Simulation summary

We ran r2SCAN on the (B_{Si} + H_{i}) complex in diamond cubic Si (charge 0, C3v symmetry, local vibrational mode: the 3rd highest of 3) and found that its fraction of the mode's kinetic energy localized on the defect's B atom is 0.67, its mode KE fraction on one Si (1.61 Å from defect H) is 0.08, its largest single-atom fractional contribution to the mode kinetic energy among the 3 Si neighbors 2.07 Å away from the B of the defect is 0.06, its 2nd highest kinetic energy distribution (KED) fraction among the 3 silicon atoms 2.07 Å from the defect's boron is 0.04, its kinetic energy fraction of the mode localised on the 3rd largest contributor of the 3 Si neighbours at 2.07 Å from the defect B is 0.04 and its fraction of the mode's kinetic energy localized on the defect's H atom is 0.02.
We ran r2SCAN on the point defect C_{O} in monoclinic Ga2O3 (charge -2, at a 4-fold site of O, Cs symmetry, local vibrational mode: the only one, mainly a stretch of Ga-C) and found that its fraction of the mode's kinetic energy localized on the defect's C atom is 0.88 and its mode KE fraction on one Ga (1.86 Å from defect C) is 0.04.
We ran r2SCAN on the (C_{O} + Ge_{Si}) complex in alpha-quartz SiO2 (charge -2, C1 symmetry, local vibrational mode: the only one, in a phonon gap) and found that its fraction of the mode's kinetic energy localized on the defect's C atom is 0.50, its normalised kinetic energy distribution (KED) weight of the O atom contributing more to the mode out of 2 nearby is 0.15, its modal KE fraction (nearby O, lower value of 2) is 0.10, its kinetic energy distribution (KED) fraction for one silicon atom in the vicinity of the defect is 0.08, its mode KE fraction on one Si (1.79 Å from defect C) is 0.05 and its tilt of the defect C atom's oscillation direction away from the c-axis is 79 deg.
When the (C_{Al} + Ca_{Al}) complex in corundum (Al2O3) (charge -2, C1 symmetry, local vibrational mode: the 2nd highest of 2, mainly a stretch of O-C) is calculated with r2SCAN, the fraction of the mode's kinetic energy localized on the defect's C atom is 0.56, the normalized kinetic energy distribution (KED) weight in the mode for a neighboring O atom 1.39 Å away from the defect's C is 0.25 and the tilt of the defect C atom's oscillation direction away from the c-axis is 64 deg.
We ran r2SCAN on the (Si_{Hf} + Ti_{Hf}) complex in monoclinic HfO2 (charge 0, C1 symmetry, local vibrational mode: the highest of 2, mainly a stretch of O-Si) and found that its normalized kinetic energy distribution (KED) weight in the mode for a neighboring O atom 1.65 Å away from the defect's Si is 0.73, its fraction of the mode's kinetic energy localized on the defect's Si atom is 0.16 and its normalized kinetic energy distribution (KED) weight in the mode for a neighboring O atom 1.72 Å away from the defect's Si is 0.05.
We ran r2SCAN on the (N_{Ge} + Si_{Ge}) complex in diamond-cubic Ge (at the measured lattice, charge +1, C3v symmetry, local vibrational mode: the 3rd highest of 4, shared by the defect's N and Si, 2-fold degenerate) and found that its 2nd highest kinetic energy distribution (KED) fraction among the 3 germanium atoms 2.20 Å from the defect's nitrogen is 0.03 and its kinetic energy fraction of the mode localised on the 3rd largest contributor of the 3 Ge neighbours at 2.20 Å from the defect N is 0.03.
When the (B_{C} + F_{i}) complex in 4H-SiC in P63mc, no. 186 (4H polytype, charge 0, Cs symmetry, local vibrational mode: the 2nd highest of 2, in a phonon gap) is calculated with r2SCAN, the fraction of the mode's kinetic energy localized on the defect's B atom is 0.30, the kinetic energy distribution (KED) fraction for one carbon atom in the vicinity of the defect is 0.20, the mode KE fraction on one Si (1.63 Å from defect F) is 0.10, the fraction of the mode's kinetic energy localized on the defect's F atom is 0.09, the mode KE fraction on one Si (1.92 Å from defect B) is 0.04 and the tilt of the defect B atom's oscillation direction away from the c-axis is 5 deg.
When the (C_{Si} + Mg_{Si}) complex in beta-Si3N4 in P63/m, no. 176 (charge 0, C1 symmetry, local vibrational mode: the 2nd highest of 4 found about its light atoms) is calculated with r2SCAN (remark: further local modes may be missing), the fraction of the mode's kinetic energy localized on the defect's C atom is 0.51, the normalized kinetic energy distribution (KED) weight in the mode for a neighboring N atom 1.40 Å away from the defect's C is 0.16, the normalized kinetic energy distribution (KED) weight in the mode for a neighboring N atom 1.42 Å away from the defect's C is 0.07, the normalized kinetic energy distribution (KED) weight in the mode for a neighboring N atom 1.32 Å away from the defect's C is 0.03 and the tilt of the defect C atom's oscillation direction away from the c-axis is 57 deg.